First-principles data

Within r²SCAN ΔSCF, a N_O-H_i pair in tetragonal hafnium orthosilicate [I41/amd, no. 141] (charge 0, atom: Hf with 7 O at 2.09 to 2.31 Å, 1 N at 2.17 Å and 1 H at 2.40 Å, 2.2 Å from the defect) (remark: such values missed their lab check, which had only other elements; the frozen core may make Hf's shifts 10 to 20% too large) is found to have a Hf 4f core-level shift (CLS) referenced to the ideal bulk crystal of -0.21 eV, an initial-state Hf 4f binding-energy shift with respect to the pristine crystal of -0.17 eV and a final-state term of the Hf 4f CLS (referenced to the defect-free bulk) of -0.04 eV.